crystal  space group  case  theory  remark  result
ordered Hf$_{0.5}$Zr$_{0.5}$O$_2$  No. 7  $\mathrm{Sc_{Hf}}$, net spin 1 μB at charge 0 and 0 μB at charge -1  HISS  the same atoms are lower as another defect  mass-weighted lattice relaxation ΔQ between the 0 and -1 charge states 2.90 amu^½ Å; peak atomic displacement for the 0/-1 charge-state pair 0.17 Å
diamond cubic Si  -  $\mathrm{In_{Si}}$–$\mathrm{In_{Si}}$ complex, net spin 0 μB at charge 0 and 1 μB at charge -1  HISS  -  mass-weighted lattice relaxation ΔQ between the 0 and -1 charge states 2.31 amu^½ Å; peak atomic displacement for the 0/-1 charge-state pair 0.14 Å
rutile SnO2  P42/mnm  S on O's site, net spin 1 μB at charge +5 and 0 μB at charge +4  HISS  one charge is never the lowest (negative U); the same atoms are lower as another defect; it has rearranged away from the named sites; an unsure charge correction  mass-weighted lattice relaxation ΔQ between the +5 and +4 charge states 7.54 amu^½ Å; peak atomic displacement for the +5/+4 charge-state pair 0.58 Å
zinc-blende GaAs  No. 216  $\mathrm{Ta_{i}}$, net spin 2 μB at charge +1 and 1 μB at charge 0  DD-r²SCAN  -  mass-weighted lattice relaxation ΔQ between the +1 and 0 charge states 3.46 amu^½ Å; peak atomic displacement for the +1/0 charge-state pair 0.15 Å
cubic C  No. 227  $\mathrm{Ag_{C}}$, net spin 3 μB at charge 0 and 2 μB at charge -1  r²SCAN  the spin is unsure  mass-weighted lattice relaxation ΔQ between the 0 and -1 charge states 0.91 amu^½ Å; peak atomic displacement for the 0/-1 charge-state pair 0.07 Å
extra H atom at an interstitial site near the amorphous HfO$_2$/amorphous Al$_2$O$_3$ interface  -  1.1 Å into the amorphous Al2O3 from interface 1, bonded to 1 O at charge +1, bonded to 1 Al + 1 Hf at charge -1  HSE06  one site in one model; its depth differs with its charge; this method missed its lab check; includes rebonding  1D configuration coordinate offset ΔQ, charge states +1/-1 8.3 amu^½ Å
monoclinic HfO$_2$  No. 14  $\mathrm{La_{Hf}}$–$\mathrm{Cu_{i}}$ complex, net spin 0 μB at charge 0 and 1 μB at charge -1, in a metastable form at charge 0  DD-r²SCAN  one charge is never the lowest (negative U)  mass-weighted lattice relaxation ΔQ between the 0 and -1 charge states 2.95 amu^½ Å; peak atomic displacement for the 0/-1 charge-state pair 0.22 Å
extra O atom at an interstitial site near the amorphous SiO$_2$/amorphous InGaZnO$_4$ interface  -  5.7 Å into the amorphous InGaZnO4 from interface 1, bonded to 1 In + 1 O + 1 Zn at charge +2, bonded to 2 Ga + 1 In + 1 Zn at charge -2  HSE06  one site in one model; the glass itself may hold the carrier; includes a wider rearrangement of the stack; the defect moves or rebonds away from this site; not converged with the cell's size; its depth differs with its charge; this method missed its lab check; includes rebonding  1D configuration coordinate offset ΔQ, charge states 0/-2 24.0 amu^½ Å
diamond-cubic Ge  Fd-3m  B on Ge's site next to a vacancy of Ge, net spin 0 μB at charge -1 and 1 μB at charge -2  HISS  the spin is unsure; the pair isn't bound at some charges  mass-weighted lattice relaxation ΔQ between the -1 and -2 charge states 2.94 amu^½ Å; peak atomic displacement for the -1/-2 charge-state pair 0.14 Å
4H-SiC  -  $\mathrm{P_{C}}$–$\mathrm{C_{i}}$ complex, on the hexagonal site of C, net spin 0 μB at charge +1 and 1 μB at charge 0  HISS  may be a broken-symmetry spin state; it has rearranged away from the named sites  mass-weighted lattice relaxation ΔQ between the +1 and 0 charge states 4.70 amu^½ Å; peak atomic displacement for the +1/0 charge-state pair 0.55 Å
beta-Si$_3$N$_4$  -  $\mathrm{Ge_{Si}}$–$\mathrm{Hf_{Si}}$ complex, net spin 1 μB at charge -1 and 0 μB at charge -2, in a metastable form at charge -1  r²SCAN  it has rearranged away from the named sites; one charge is never the lowest (negative U)  mass-weighted lattice relaxation ΔQ between the -1 and -2 charge states 15.43 amu^½ Å; peak atomic displacement for the -1/-2 charge-state pair 1.07 Å
low quartz (SiO$_2$)  -  $\mathrm{C_{Si}}$–$\mathrm{V_{O}}$ complex, net spin 1 μB at charge +1 and 0 μB at charge 0, in a metastable form at charge +1  HSE06  one charge is never the lowest (negative U)  mass-weighted lattice relaxation ΔQ between the +1 and 0 charge states 10.92 amu^½ Å; peak atomic displacement for the +1/0 charge-state pair 0.98 Å
2H-WSe$_2$  No. 194  $\mathrm{Ti_{W}}$, net spin 1 μB at charge -1 and 0 μB at charge -2  r²SCAN  an unsure charge correction  mass-weighted lattice relaxation ΔQ between the -1 and -2 charge states 0.68 amu^½ Å; peak atomic displacement for the -1/-2 charge-state pair 0.02 Å
wurtzite GaN  P63mc  S on N's site next to a vacancy of N, net spin 1 μB at charge +1 and 0 μB at charge 0  r²SCAN  -  mass-weighted lattice relaxation ΔQ between the +1 and 0 charge states 2.61 amu^½ Å; peak atomic displacement for the +1/0 charge-state pair 0.17 Å
zinc-blende CdTe  F-43m  Pb on Cd's site, net spin 1 μB at charge +1 and 0 μB at charge 0  r²SCAN  -  mass-weighted lattice relaxation ΔQ between the +1 and 0 charge states 2.97 amu^½ Å; peak atomic displacement for the +1/0 charge-state pair 0.09 Å
monoclinic indium gallium zinc oxide InGaZnO$_4$  No. 10  $\mathrm{W_{In}}$–$\mathrm{V_{Zn}}$ complex, with its cations ordered, on the In site with 6 O neighbours at a mean 2.19 Å, net spin 0 μB at charge +1 and 1 μB at charge 0  HISS  -  mass-weighted lattice relaxation ΔQ between the +1 and 0 charge states 2.58 amu^½ Å; peak atomic displacement for the +1/0 charge-state pair 0.25 Å
β-Ga$_2$O$_3$  No. 12  $\mathrm{Ti_{Ga}}$, on the Ga site with 6 O neighbours at a mean 2.00 Å, net spin 0 μB at charge +1 and 1 μB at charge 0  DD-r²SCAN  -  mass-weighted lattice relaxation ΔQ between the +1 and 0 charge states 1.57 amu^½ Å; peak atomic displacement for the +1/0 charge-state pair 0.12 Å
baddeleyite (ZrO$_2$)  -  $\mathrm{Au_{Zr}}$, net spin 0 μB at charge -1 and 1 μB at charge -2  HSE06  -  mass-weighted lattice relaxation ΔQ between the -1 and -2 charge states 2.26 amu^½ Å; peak atomic displacement for the -1/-2 charge-state pair 0.17 Å
cubic ZnSe  -  $\mathrm{Se_{i}}$, net spin 1 μB at charge +1 and 0 μB at charge 0  HSE06  -  mass-weighted lattice relaxation ΔQ between the +1 and 0 charge states 3.33 amu^½ Å; peak atomic displacement for the +1/0 charge-state pair 0.18 Å
interstitial O near the interface of Al2SiO5 on GaN(0001)  -  3.1 Å into the amorphous Al2SiO5 from interface 2, the N face, (000-1), of GaN against Al2SiO5, bonded to 1 Al + 1 O at charge +1, bonded to 1 Al + 1 Si at charge -2  HSE06  one site in one model; a metastable level; the defect moves or rebonds away from this site; this method missed its lab check; includes rebonding  1D configuration coordinate offset ΔQ, charge states 0/-1 19.0 amu^½ Å
wurtzite AlN  No. 186  $\mathrm{Pd_{Al}}$, net spin 2 μB at charge -1 and 1 μB at charge -2  DD-r²SCAN  -  mass-weighted lattice relaxation ΔQ between the -1 and -2 charge states 1.47 amu^½ Å; peak atomic displacement for the -1/-2 charge-state pair 0.11 Å
alpha-quartz GeO$_2$  -  $\mathrm{V_{O}}$, net spin 1 μB at charge +1 and 0 μB at charge 0, in a metastable form at charge 0  r²SCAN  one charge is never the lowest (negative U)  mass-weighted lattice relaxation ΔQ between the +1 and 0 charge states 4.09 amu^½ Å; peak atomic displacement for the +1/0 charge-state pair 0.39 Å
BN  F-43m  Fe on B's site, net spin 5 μB at charge 0 and 4 μB at charge -1  HISS  -  mass-weighted lattice relaxation ΔQ between the 0 and -1 charge states 0.37 amu^½ Å; peak atomic displacement for the 0/-1 charge-state pair 0.03 Å
wurtzite ZnO  P63mc  Sn on Zn's site, net spin 0 μB at charge +2 and 1 μB at charge +1  DD-r²SCAN  -  mass-weighted lattice relaxation ΔQ between the +2 and +1 charge states 1.20 amu^½ Å; peak atomic displacement for the +2/+1 charge-state pair 0.10 Å
extra O atom at an interstitial site near the amorphous Al$_2$O$_3$/amorphous SiO$_2$ interface  -  2.0 Å into the amorphous Al2O3 from interface 1, bonded to 3 Al at charge +2, bonded to 4 Al at charge -2  HSE06  one site in one model; includes a wider rearrangement of the stack; the defect moves or rebonds away from this site; not converged with the cell's size; an unsure charge correction; this method missed its lab check; includes rebonding  1D configuration coordinate offset ΔQ, charge states +1/-2 32.2 amu^½ Å
bixbyite In$_2$O$_3$  No. 206  $\mathrm{Tc_{In}}$, on the In site with 6 O neighbours at a mean 2.18 Å, net spin 2 μB at charge +2 and 3 μB at charge +1, in a metastable form at charge +2  r²SCAN  -  mass-weighted lattice relaxation ΔQ between the +2 and +1 charge states 1.53 amu^½ Å; peak atomic displacement for the +2/+1 charge-state pair 0.13 Å
vacant O site near the interface of the Hf$_{0.5}$Zr$_{0.5}$O$_2$/SiO$_2$ stack on the (001) face of Si  -  2.1 Å into the amorphous SiO2 from interface 2, the first interface of SiO2 with Hf0.5Zr0.5O2, at a site bonded to 2 Si  HSE06  one site in one model; one charge is only metastable; includes a wider rearrangement of the stack; this method missed its lab check; includes rebonding  1D configuration coordinate offset ΔQ, charge states +2/0 25.5 amu^½ Å
extra O atom at an interstitial site near the amorphous ZrO$_2$/amorphous Al$_2$O$_3$ interface  -  2.6 Å into the amorphous Al2O3 from interface 2, bonded to 2 Al + 1 O at charge +2, bonded to 3 Al at charge -2  HSE06  one site in one model; a metastable level; this method missed its lab check; includes rebonding  1D configuration coordinate offset ΔQ, charge states +2/+1 9.4 amu^½ Å
interstitial O near the interface of amorphous HfO2 on amorphous InGaZnO4  -  3.8 Å into the amorphous HfO2 from interface 1, bonded to 3 Hf at charge +2, bonded to 1 Ga + 2 Hf + 1 In at charge -2  HSE06  one site in one model; the defect moves or rebonds away from this site; not converged with the cell's size; this method missed its lab check; includes rebonding  1D configuration coordinate offset ΔQ, charge states +2/0 21.5 amu^½ Å
α-Al2O3  R-3c  Y on Al's site next to a vacancy of O, net spin 1 μB at charge -1 and 0 μB at charge -2  HISS  the spin is unsure  mass-weighted lattice relaxation ΔQ between the -1 and -2 charge states 1.69 amu^½ Å; peak atomic displacement for the -1/-2 charge-state pair 0.20 Å
2H-MoS$_2$  -  $\mathrm{Re_{Mo}}$, net spin 0 μB at charge +1 and 1 μB at charge 0  DD-r²SCAN  -  mass-weighted lattice relaxation ΔQ between the +1 and 0 charge states 2.26 amu^½ Å; peak atomic displacement for the +1/0 charge-state pair 0.13 Å
cubic InP  No. 216  $\mathrm{Ta_{In}}$, net spin 0 μB at charge +2 and 1 μB at charge +1  r²SCAN  -  mass-weighted lattice relaxation ΔQ between the +2 and +1 charge states 1.45 amu^½ Å; peak atomic displacement for the +2/+1 charge-state pair 0.04 Å